Simulation summary

| formula | case | theory | remark | result |
|---|---|---|---|---|
| aqueous cleavage of the Si-N bond of SiF3-NHSiH3 (a cluster model of silicon nitride) by water (helped by acetic acid) | 3 additional explicit H₂O, etchant at 1 mol L⁻¹, associative reaction path | ωB97M-V/SMD//B3LYP-D4 | this method missed its lab check | ΔG of the reactant complex vs. separated reactants (25 °C) 20.6 kJ/mol; Gibbs free energy of the first intermediate (adduct) relative to the separated reactants at 25 °C 6.2 kJ/mol; free energy of intermediate 2 (an adduct) with respect to the isolated reactants at 25 °C 7.1 kJ/mol; Gibbs free energy of TS3 (2 H transfers) relative to the separated reactants at 25 °C 24.9 kJ/mol; Int3 adduct free energy vs. free reactants (25 °C) -15.2 kJ/mol; ΔG(separated reactants → product complex) at 25 °C -46.8 kJ/mol |
| aqueous cleavage of the Al-O bond of Al(OH)2(H2O)-OSi(OH)3 (a cluster model of a silicate of Al) by HO2⁻ (keeping its O-O bond) | explicit solvation by 3 further H2O, 1 mol dm⁻³ etchant, mechanism in which the metal first coordinates the new ligand | r2SCAN-D4/SMD//B3LYP-D4 | this method missed its lab check; includes the metal's uptake of water; the metal may hold too few waters; forms with a further bridge, which can be much lower, were left out | ΔG of the reactant complex vs. separated reactants (25 °C) -76.1 kJ/mol; Gibbs free energy of the first transition state (Al-O bond formation and 2 H transfers) relative to the separated reactants at 25 °C -25.0 kJ/mol; ΔG(INT1) at 25 °C relative to separated reactants (scissile bond intact, incoming non-water ligand coordinated to the metal) -68.3 kJ/mol; free energy at 25 °C of the second activated complex (2 hydrogen transfers) relative to the sum of the individual reactant free energies -20.1 kJ/mol; Gibbs free energy change at 25 °C from the separated reactants to the second intermediate, with the bond intact and a new non-water ligand on the metal center -30.3 kJ/mol; Gibbs free energy change from the isolated reactants to transition state 3 (aluminum–oxygen bond scission) at 25 °C -22.1 kJ/mol |
| Si-Si scission by OH⁻(aq) (Si model cluster: Si(OH)<sub>3</sub>-SiH<sub>3</sub>) | 6 additional explicit H₂O, etchant at 1 mol L⁻¹, associative reaction path | PBE0-D3(BJ)/SMD//B3LYP-D4 | this method missed its lab check | ΔG of the reactant complex vs. separated reactants (25 °C) -24.8 kJ/mol; activation free energy ΔG‡ from the isolated reactants to TS1 at 25 °C (H transfer with formation of the Si-O bond) 35.6 kJ/mol; Gibbs free energy of the first intermediate (adduct) relative to the separated reactants at 25 °C 16.3 kJ/mol; ΔG‡ of TS2 (Si–Si scission, 25 °C) measured from the separated reactants 19.6 kJ/mol; Gibbs free energy of the second intermediate (bond cleaved, new group on the central atom) relative to the separated reactants at 25 °C -25.3 kJ/mol; Gibbs free energy of TS3 (H transfer) relative to the separated reactants at 25 °C -15.4 kJ/mol |
| reaction in water in which HO<sub>2</sub>⁻ oxidizes the Si-H bond of SiH(GeH<sub>3</sub>)<sub>2</sub>-H (a molecular model of SiGe) | explicit solvation by 3 extra waters, 1 molar etchant, oxidation in more than one elementary step | r2SCAN-D4/SMD//B3LYP-D4 | this method missed its lab check | ΔG of the reactant complex vs. separated reactants (25 °C) 21.7 kJ/mol; activation free energy from the separated reactants to the first transition state (Si–O bond formation) at 25 °C 30.3 kJ/mol; G<sub>rel</sub> of the intermediate (adduct, 25 °C, separated reactants as reference) 12.9 kJ/mol; Gibbs free energy of TS2 (H–O formation, Si–H and O–O cleavage, H transfer) relative to the separated reactants at 25 °C 40.4 kJ/mol; ΔG(separated reactants → product complex) at 25 °C -412.0 kJ/mol |
| aq. HO<sub>2</sub>⁻ oxidation of SiH(SiH<sub>3</sub>)<sub>2</sub>-GeH<sub>3</sub> (Si-Ge bond, cluster model for SiGe) | explicit solvation by 3 extra waters, 1 molar etchant, oxidation in more than one elementary step | r2SCAN-D4/SMD//B3LYP-D4 | this method missed its lab check | ΔG of the reactant complex vs. separated reactants (25 °C) 26.2 kJ/mol; activation free energy from the separated reactants to the first transition state (Si–O bond formation) at 25 °C 35.3 kJ/mol; G<sub>rel</sub> of the intermediate (adduct, 25 °C, separated reactants as reference) 14.1 kJ/mol; relative free energy ΔG of transition state 2 (H transfer accompanying Ge–O formation and rupture of Si–Ge and O–O) at 25 °C with the separated reactants taken as zero 24.8 kJ/mol; ΔG(separated reactants → product complex) at 25 °C -395.8 kJ/mol |
| aqueous-phase silicon–germanium bond oxidation of Si(OSiH<sub>3</sub>)<sub>3</sub>-GeH<sub>3</sub> (a model cluster for SiGe covered by its native oxide) with peracetic acid as the oxidizer | explicit solvation by 3 extra waters, 1 molar etchant, oxidation in more than one elementary step | r2SCAN-D4/SMD//B3LYP-D4 | this method missed its lab check | ΔG of the reactant complex vs. separated reactants (25 °C) 26.8 kJ/mol; G<sub>rel</sub> of the intermediate (adduct, 25 °C, separated reactants as reference) 59.1 kJ/mol; Gibbs energy of the second transition state relative to the separated reactants (Ge-O forms, Si-Ge breaks, O-O breaks and 2 H transfers, 25 °C) 50.1 kJ/mol; ΔG(separated reactants → product complex) at 25 °C -444.0 kJ/mol |
| aqueous-phase peroxyacetic acid oxidation of the Ge-H bond in a Ge(SiH<sub>3</sub>)<sub>2</sub>F-H cluster representing SiGe | explicit solvation by 3 extra waters, 1 molar etchant, oxidation in more than one elementary step | r2SCAN-D4/SMD//B3LYP-D4 | this method missed its lab check | ΔG of the reactant complex vs. separated reactants (25 °C) 20.5 kJ/mol; G<sub>rel</sub> of the intermediate (adduct, 25 °C, separated reactants as reference) 22.0 kJ/mol; Gibbs energy of the second transition state relative to the separated reactants (Ge-O forms, H-O forms, Ge-H breaks and O-O breaks, 25 °C) 60.9 kJ/mol; ΔG(separated reactants → product complex) at 25 °C -361.2 kJ/mol |
| aqueous cleavage of the Si-O bond of C8H24O4Si4 (SMILES C[Si]1(C)O[Si](C)(C)O[Si:1](C)(C)[O:2][Si](C)(C)O1, between its mapped atoms) by acid hydrolysis with H3O⁺ | 3 additional explicit H₂O, etchant at 1 mol L⁻¹, associative reaction path | LC-ωPBE-D3(BJ)/SMD//B3LYP-D4 | this method missed its lab check; probably too high, as the hydronium must stay beside the bond | ΔG of the reactant complex vs. separated reactants (25 °C) 25.0 kJ/mol; G<sub>rel</sub> of the intermediate (adduct, 25 °C, separated reactants as reference) 89.2 kJ/mol; free-energy change from the separated reactants to the second transition state (Si–O bond scission accompanied by hydrogen transfer) at 25 °C 98.3 kJ/mol; ΔG(separated reactants → product complex) at 25 °C 46.1 kJ/mol |
| Ge–Si hydrolysis (cluster: GeH(GeH<sub>3</sub>)(SiH<sub>3</sub>)-SiH<sub>3</sub>, model for: SiGe, reagent and solvent: water) | direct mechanism in pure water, no adduct, 3 extra explicit H2O | ωB97M-V/SMD//B3LYP-D4 | this method missed its lab check | ΔG of the reactant complex vs. separated reactants (25 °C) 19.2 kJ/mol; Gibbs free energy change from the isolated reactants to the first transition state, where the germanium–oxygen bond forms and the germanium–silicon bond breaks, at 25 °C 196.2 kJ/mol; G<sub>rel</sub> of the intermediate after bond scission and attachment of a new group to the center (25 °C, reference: separated reactants) 191.4 kJ/mol; ΔG(separated reactants → product complex) at 25 °C 30.4 kJ/mol |
| aqueous-phase reaction of OH⁻ and N(CH<sub>3</sub>)<sub>4</sub>⁺ with the silicon cluster model SiH(SiH<sub>3</sub>)<sub>2</sub>-SiH<sub>3</sub> that breaks the Si–Si bond | associative route in 1 M pre-associated etchant with 3 extra explicit solvent waters | ωB97M-V/SMD//B3LYP-D4 | this method missed its lab check | ΔG of the reactant complex vs. separated reactants (25 °C) 27.4 kJ/mol; activation free energy from the separated reactants to the first transition state (Si–O bond formation) at 25 °C 46.1 kJ/mol; Gibbs free energy of the first intermediate (adduct) relative to the separated reactants at 25 °C 28.4 kJ/mol; ΔG‡ of TS2 (Si–Si scission, 25 °C) measured from the separated reactants 52.0 kJ/mol; Gibbs free energy of the second intermediate (bond cleaved, new group on the central atom) relative to the separated reactants at 25 °C 38.7 kJ/mol; ΔG(separated reactants → product complex) at 25 °C -60.8 kJ/mol |
| In-P bond breaking by HF(aq) in InP modeled as an In(OH)<sub>2</sub>(H<sub>2</sub>O)-PH<sub>2</sub> cluster | explicit solvation by 3 further H2O, 1 mol dm⁻³ etchant, mechanism in which the metal first coordinates the new ligand | ωB97M-V/SMD//B3LYP-D4 | this method missed its lab check; includes the metal's uptake of water; the metal may hold too few waters | ΔG of the reactant complex vs. separated reactants (25 °C) -21.9 kJ/mol; G<sub>rel</sub> of the first TS (H transfer) at 25 °C, referenced to the free reactants 49.9 kJ/mol; Gibbs energy of the first intermediate relative to the separated reactants (with the bond whole and no new group other than water on the metal, 25 °C) 9.1 kJ/mol; Gibbs free energy change at 25 °C from the separated reactants to the second intermediate, with the bond intact and a new non-water ligand on the metal center -2.1 kJ/mol; Gibbs free energy change from the isolated reactants to transition state 3 (indium–phosphorus bond scission) at 25 °C 4.8 kJ/mol; ΔG(separated reactants → product complex) at 25 °C -0.6 kJ/mol |
| the aqueous cleavage of the Si-O bond of Si(OH)3-OB(OH)3⁻ (a cluster model of borosilicate glass) by HF | 3 further explicit waters, etchant at 1 mol/L, associative path | ωB97M-V/C-PCM//B3LYP-D4 | this method missed its lab check | ΔG of the reactant complex vs. separated reactants (25 °C) -12.2 kJ/mol; activation free energy ΔG‡ from the isolated reactants to TS1 at 25 °C (H transfer with formation of the Si-F bond) 61.8 kJ/mol; G<sub>rel</sub> of the intermediate (adduct, 25 °C, separated reactants as reference) -2.5 kJ/mol; ΔG(isolated reactants → transition state 2) for cleavage of the Si–O bond at 25 °C 4.4 kJ/mol; ΔG(separated reactants → product complex) at 25 °C -24.3 kJ/mol |
| the aqueous cleavage of the B-N bond of B(OH)2-NHBH2 (a cluster model of boron nitride) by H3PO4 | 3 further explicit waters, etchant at 1 mol/L, associative path | PBE0-D3(BJ)/SMD//B3LYP-D4 | this method missed its lab check | ΔG of the reactant complex vs. separated reactants (25 °C) 18.1 kJ/mol; activation free energy from the separated reactants to the first transition state (B–O bond formation) at 25 °C 54.9 kJ/mol; Gibbs free energy of the first intermediate (adduct) relative to the separated reactants at 25 °C 42.8 kJ/mol; G<sub>rel</sub> of the 2nd TS (H transfer, 25 °C, reference: reactants at infinite separation) 44.4 kJ/mol; free energy of intermediate 2 (an adduct) with respect to the isolated reactants at 25 °C 45.5 kJ/mol; Gibbs free energy of TS3 (4 H transfers) relative to the separated reactants at 25 °C 78.4 kJ/mol |
| Ga–O bond-breaking reaction between the Ga silicate model cluster [Ga(OH)<sub>3</sub>-OSi(OH)<sub>3</sub>]⁻ and OH⁻ in aqueous medium | 3 additional explicit water molecules, 1 M etchant, hydrolysis | ωB97M-V/SMD//B3LYP-D4 | this method missed its lab check; continuum solvation is poor at so high a charge; includes the metal's uptake of water; the metal may hold too few waters; forms with a further bridge, which can be much lower, were left out | ΔG of the reactant complex vs. separated reactants (25 °C) -4.7 kJ/mol; free energy barrier to Ga–O bond breaking measured from the isolated reactants at 25 °C 30.6 kJ/mol; ΔG(separated reactants → product complex) at 25 °C 13.1 kJ/mol |
| aqueous oxidation of the Si-Si bond of SiH2(OH)-SiH2CH3 (a cluster model of carbon-doped silicon) by peracetic acid | explicit solvation by 3 extra waters, 1 molar etchant, oxidation in more than one elementary step | ωB97M-V/SMD//B3LYP-D4 | this method missed its lab check | ΔG of the reactant complex vs. separated reactants (25 °C) 18.3 kJ/mol; Gibbs free energy of the first intermediate (adduct) relative to the separated reactants at 25 °C 73.5 kJ/mol; free energy of intermediate 2 (an adduct) with respect to the isolated reactants at 25 °C 32.7 kJ/mol; Gibbs energy of the third transition state relative to the separated reactants (2 Si-O bonds form, Si-Si breaks and O-O breaks, 25 °C) 74.2 kJ/mol; ΔG(separated reactants → product complex) at 25 °C -536.2 kJ/mol |
| splitting of Si(OH)<sub>3</sub>-OSi(OH)<sub>3</sub> (model cluster for SiO<sub>2</sub>) at its Si–O bond by the OH⁻ anion together with the N(CH<sub>3</sub>)<sub>4</sub>⁺ cation in aqueous medium | associative route in 1 M pre-associated etchant with 3 extra explicit solvent waters | LC-ωPBE-D3(BJ)/SMD//B3LYP-D4 | this method missed its lab check | ΔG of the reactant complex vs. separated reactants (25 °C) -33.3 kJ/mol; Gibbs free energy of the first transition state (Si-O bond formation and 2 H transfers) relative to the separated reactants at 25 °C 22.4 kJ/mol; G<sub>rel</sub> of the intermediate (adduct, 25 °C, separated reactants as reference) -7.5 kJ/mol; ΔG(isolated reactants → transition state 2) for cleavage of the Si–O bond at 25 °C 15.9 kJ/mol; ΔG(separated reactants → product complex) at 25 °C -15.7 kJ/mol |
| F⁻-induced Si–Si bond scission in the silicon model cluster Si(SiH<sub>3</sub>)<sub>2</sub>(OH)–SiH<sub>3</sub> in water | 4 additional explicit H₂O, etchant at 1 mol L⁻¹, associative reaction path | r2SCAN-D4/SMD//B3LYP-D4 | this method missed its lab check | ΔG of the reactant complex vs. separated reactants (25 °C) 11.4 kJ/mol; activation free energy from the separated reactants to the first transition state (Si–F bond formation) at 25 °C 45.7 kJ/mol; G<sub>rel</sub> of the intermediate (adduct, 25 °C, separated reactants as reference) 30.6 kJ/mol; relative Gibbs free energy of transition state 2 at 25 °C (Si–Si bond cleavage and H transfer, separated reactants taken as zero) 68.1 kJ/mol; ΔG(separated reactants → product complex) at 25 °C -59.5 kJ/mol |
| H<sub>2</sub>PO<sub>4</sub>⁻-mediated Si–O bond scission in the SiO<sub>2</sub> model cluster Si(OH)<sub>2</sub>F-OSi(OH)<sub>3</sub> in water | 3 additional explicit H₂O, etchant at 1 mol L⁻¹, associative reaction path | PBE0-D3(BJ)/SMD//B3LYP-D4 | this method missed its lab check | ΔG of the reactant complex vs. separated reactants (25 °C) -26.9 kJ/mol; activation free energy from the separated reactants to the first transition state (Si–O bond formation) at 25 °C 9.1 kJ/mol; G<sub>rel</sub> of the intermediate (adduct, 25 °C, separated reactants as reference) 0.1 kJ/mol; free-energy change from the separated reactants to the second transition state (Si–O bond scission accompanied by hydrogen transfer) at 25 °C 29.2 kJ/mol; ΔG(separated reactants → product complex) at 25 °C -4.9 kJ/mol |
| the aqueous cleavage of the Si-O bond of Si(OH)F2-OSiH3 (a cluster model of SiO2) by water (helped by NH4⁺) | 3 further explicit waters, etchant at 1 mol/L, associative path | LC-ωPBE-D3(BJ)/SMD//B3LYP-D4 | this method missed its lab check | ΔG of the reactant complex vs. separated reactants (25 °C) 18.9 kJ/mol; activation free energy from the separated reactants to the first transition state (Si–O bond formation) at 25 °C 41.6 kJ/mol; Gibbs free energy of the first intermediate (adduct) relative to the separated reactants at 25 °C 28.7 kJ/mol; free energy of intermediate 2 (an adduct) with respect to the isolated reactants at 25 °C 33.8 kJ/mol; Int3 adduct free energy vs. free reactants (25 °C) 49.1 kJ/mol; ΔG(separated reactants → product complex) at 25 °C 26.9 kJ/mol |
| [B(OH)F<sub>2</sub>-OSiH<sub>3</sub>]⁻ + HF<sub>2</sub>⁻ reaction (B–O bond cleavage, aqueous, cluster model of borosilicate glass) | dissociative route in 1 M etchant with 3 extra explicit solvent waters | r2SCAN-D4/SMD//B3LYP-D4 | this method missed its lab check; continuum solvation is poor at so high a charge | ΔG of the reactant complex vs. separated reactants (25 °C) 16.1 kJ/mol; ΔG(intermediate) vs. separated reactants (bond broken, site left vacant, 25 °C) 73.4 kJ/mol; ΔG(separated reactants → product complex) at 25 °C 3.6 kJ/mol |
| hydrolysis in liquid water of the Si–C linkage of a SiF<sub>3</sub>-CH<sub>3</sub> cluster representing a low-dielectric-constant organosilicate | 1 further explicit water, in pure water, associative path | PBE0-D3(BJ)/SMD//B3LYP-D4 | this method missed its lab check | ΔG of the reactant complex vs. separated reactants (25 °C) 21.6 kJ/mol; Gibbs energy of the first transition state relative to the separated reactants (2 Si-O bonds form, 25 °C) 74.7 kJ/mol; G<sub>rel</sub> of the intermediate (adduct, 25 °C, separated reactants as reference) 71.8 kJ/mol; relative free energy of TS2 at 25 °C (Si-C cleavage and H transfer, separated reactants taken as zero) 179.6 kJ/mol; ΔG(separated reactants → product complex) at 25 °C -60.0 kJ/mol |
| the aqueous cleavage of the Si-Si bond of Si(SiH3)2F-SiH3 (a cluster model of silicon) by HF2⁻ | 3 further explicit waters, etchant at 1 mol/L, associative path | r2SCAN-D4/SMD//B3LYP-D4 | this method missed its lab check | ΔG of the reactant complex vs. separated reactants (25 °C) 18.7 kJ/mol; G<sub>rel</sub> of the intermediate (adduct, 25 °C, separated reactants as reference) 17.1 kJ/mol; Gibbs energy of the second transition state relative to the separated reactants (Si-F forms, Si-Si breaks and 2 H transfers, 25 °C) 74.0 kJ/mol; ΔG(separated reactants → product complex) at 25 °C -89.2 kJ/mol |
| the aqueous cleavage of the Ge-O bond of Ge(OH)3-OGeH3 (a cluster model of GeO2) by OH⁻ | 3 further explicit waters, etchant at 1 mol/L, associative path | LC-ωPBE-D3(BJ)/SMD//B3LYP-D4 | this method missed its lab check | ΔG of the reactant complex vs. separated reactants (25 °C) -0.5 kJ/mol; activation free energy ΔG‡ from the isolated reactants to TS1 at 25 °C (H transfer with formation of the Ge-O bond) 37.0 kJ/mol; G<sub>rel</sub> of the intermediate (adduct, 25 °C, separated reactants as reference) -1.8 kJ/mol; ΔG(isolated reactants → transition state 2) for cleavage of the Ge–O bond at 25 °C 33.5 kJ/mol; ΔG(separated reactants → product complex) at 25 °C 9.4 kJ/mol |
| aqueous cleavage of the Si-H bond of Si(AsH2)(SiH3)(OH)-H (a cluster model of silicon with arsenic) by HF | 3 additional explicit H₂O, etchant at 1 mol L⁻¹, associative reaction path | PBE0-D3(BJ)/SMD//B3LYP-D4 | this method missed its lab check | ΔG of the reactant complex vs. separated reactants (25 °C) 13.0 kJ/mol; activation free energy ΔG‡ from the isolated reactants to TS1 at 25 °C (H transfer with formation of the Si-F bond) 58.3 kJ/mol; G<sub>rel</sub> of the intermediate (adduct, 25 °C, separated reactants as reference) 47.0 kJ/mol; Gibbs free energy of TS2 (Si–H bond cleavage with H transfer) relative to the separated reactants at 25 °C 58.4 kJ/mol; ΔG(separated reactants → product complex) at 25 °C -62.4 kJ/mol |
| the aqueous cleavage of the Si-H bond of SiH(GeH3)2-H (a cluster model of SiGe) by HF | 3 further explicit waters, etchant at 1 mol/L, associative path | LC-ωPBE-D3(BJ)/SMD//B3LYP-D4 | this method missed its lab check | ΔG of the reactant complex vs. separated reactants (25 °C) 26.9 kJ/mol; G<sub>rel</sub> of the intermediate (adduct, 25 °C, separated reactants as reference) 80.8 kJ/mol; Gibbs free energy of TS2 (Si–H bond cleavage with H transfer) relative to the separated reactants at 25 °C 88.7 kJ/mol; ΔG(separated reactants → product complex) at 25 °C -29.1 kJ/mol |
| the aqueous cleavage of the Si-Sn bond of SiF3-SnH3 (a cluster model of SiGeSn) by water | 3 further explicit waters, in pure water, associative path | r2SCAN-D4/SMD//B3LYP-D4 | this method missed its lab check | ΔG of the reactant complex vs. separated reactants (25 °C) 21.1 kJ/mol; activation free energy from the separated reactants to the first transition state (Si–O bond formation) at 25 °C 26.4 kJ/mol; Gibbs free energy of the first intermediate (adduct) relative to the separated reactants at 25 °C 14.0 kJ/mol; free energy of intermediate 2 (an adduct) with respect to the isolated reactants at 25 °C 8.1 kJ/mol; Gibbs free energy change from the isolated reactants to transition state 3 (silicon–tin bond scission) at 25 °C 39.1 kJ/mol; ΔG(INT3) vs. separated reactants (bond broken, new group on the center, 25 °C) 8.8 kJ/mol |
| the aqueous cleavage of the Ge-O bond of GeH2(GeH3)-OH (a cluster model of germanium) by HCl | 3 further explicit waters, etchant at 1 mol/L, its parts already together, associative path | LC-ωPBE-D3(BJ)/SMD//B3LYP-D4 | this method missed its lab check | ΔG of the reactant complex vs. separated reactants (25 °C) 9.7 kJ/mol; Gibbs free energy of the first transition state (Ge-Cl bond formation and 2 H transfers) relative to the separated reactants at 25 °C 23.4 kJ/mol; G<sub>rel</sub> of the intermediate (adduct, 25 °C, separated reactants as reference) -3.9 kJ/mol; ΔG(separated reactants → product complex) at 25 °C -3.3 kJ/mol |
| Si-O bond breaking by HF(aq) in SiO<sub>2</sub> modeled as a Si(OSiH<sub>3</sub>)<sub>3</sub>-OSiH<sub>3</sub> cluster | 3 additional explicit H₂O, etchant at 1 mol L⁻¹, associative reaction path | LC-ωPBE-D3(BJ)/SMD//B3LYP-D4 | this method missed its lab check | ΔG of the reactant complex vs. separated reactants (25 °C) 35.8 kJ/mol; activation free energy ΔG‡ from the isolated reactants to TS1 at 25 °C (H transfer with formation of the Si-F bond) 68.8 kJ/mol; Gibbs free energy of the first intermediate (adduct) relative to the separated reactants at 25 °C 66.8 kJ/mol; free energy of intermediate 2 (an adduct) with respect to the isolated reactants at 25 °C 53.4 kJ/mol; ΔG(separated reactants → product complex) at 25 °C 33.4 kJ/mol |
| aqueous cleavage of the B-O bond of [B(OH)F2-OSiH3]⁻ (a cluster model of borosilicate glass) by H3PO4 | dissociative route in 1 M etchant with 3 extra explicit solvent waters | LC-ωPBE-D3(BJ)/SMD//B3LYP-D4 | this method missed its lab check | ΔG of the reactant complex vs. separated reactants (25 °C) 8.4 kJ/mol; Gibbs energy of the first transition state relative to the separated reactants (B-O breaks and H transfer, 25 °C) 66.4 kJ/mol; ΔG(intermediate) vs. separated reactants (bond broken, site left vacant, 25 °C) 61.9 kJ/mol; ΔG(separated reactants → product complex) at 25 °C 8.7 kJ/mol |
| the aqueous cleavage of the Sn-O bond of Sn(OH)3-OSn(OH)3 (a cluster model of SnO2) by oxalic acid | 3 further explicit waters, etchant at 1 mol/L, a path on which the metal first binds the new group | ωB97M-V/SMD//B3LYP-D4 | this method missed its lab check; includes the metal's uptake of water; the metal may hold too few waters; forms with a further bridge, which can be much lower, were left out | ΔG of the reactant complex vs. separated reactants (25 °C) -39.6 kJ/mol; activation free energy ΔG‡ from the isolated reactants to TS1 at 25 °C (H transfer with formation of the Sn-O bond) -27.5 kJ/mol; ΔG(INT1) at 25 °C relative to separated reactants (scissile bond intact, incoming non-water ligand coordinated to the metal) -75.4 kJ/mol; G<sub>rel</sub> of the 2nd TS (H transfer, 25 °C, reference: reactants at infinite separation) -66.4 kJ/mol; Gibbs free energy change at 25 °C from the separated reactants to the second intermediate, with the bond intact and a new non-water ligand on the metal center -66.6 kJ/mol; Gibbs free energy of TS3 (Sn-O bond formation) relative to the separated reactants at 25 °C -64.1 kJ/mol |
| Si–N bond cleavage by HF together with H<sub>3</sub>O⁺ in the silicon nitride cluster model Si(NHSiH<sub>3</sub>)<sub>2</sub>(NH<sub>2</sub>)-NH<sub>2</sub> in aqueous solution | associative route in 1 M pre-associated etchant with 3 extra explicit solvent waters | PBE0-D3(BJ)/SMD//B3LYP-D4 | this method missed its lab check | ΔG of the reactant complex vs. separated reactants (25 °C) -33.6 kJ/mol; Gibbs free energy of the first transition state (Si-F bond formation and 2 H transfers) relative to the separated reactants at 25 °C -12.2 kJ/mol; Gibbs free energy of the first intermediate (adduct) relative to the separated reactants at 25 °C -58.9 kJ/mol; free energy of intermediate 2 (an adduct) with respect to the isolated reactants at 25 °C -98.2 kJ/mol; ΔG(separated reactants → product complex) at 25 °C -141.6 kJ/mol |
| oxidation of the Si–Si bond in the silicon cluster model Si(SiH<sub>3</sub>)F<sub>2</sub>-SiH<sub>3</sub> by HO<sub>2</sub>⁻ in aqueous solution | explicit solvation by 3 extra waters, 1 molar etchant, oxidation in more than one elementary step | ωB97M-V/C-PCM//B3LYP-D4 | this method missed its lab check | ΔG of the reactant complex vs. separated reactants (25 °C) 13.9 kJ/mol; Gibbs free energy of the first intermediate (adduct) relative to the separated reactants at 25 °C 1.7 kJ/mol; Gibbs energy of the second transition state relative to the separated reactants (Si-O forms and Si-O breaks, 25 °C) 2.3 kJ/mol; Gibbs energy of the second intermediate relative to the separated reactants (with the bond whole, 25 °C) -5.8 kJ/mol; Gibbs energy of the third transition state relative to the separated reactants (Si-O forms and Si-O breaks, 25 °C) 9.4 kJ/mol; Int3 adduct free energy vs. free reactants (25 °C) -57.1 kJ/mol |